Crystal	Symmetry	System	Method	Remark	log₁₀ of the MD-simulated 800 K F self-diffusivity D* (defect-free lattice, DFT-corrected machine-learning potential, may be an upper limit) [cm²/s]	log F-ion conductivity (or upper bound) of the defect-free crystal at 800 K [log₁₀ of S/cm]
ZnBi2F8	C2/m	-	PET-MAD corrected by r2SCAN, by classical dynamics	an upper limit	-8.62	-3.57
Bi3CsF10	Fm-3m	element: F, temperature: 800, vacancies: 0	PET-MAD corrected by r2SCAN, by classical dynamics	an upper limit	-6.45	-1.36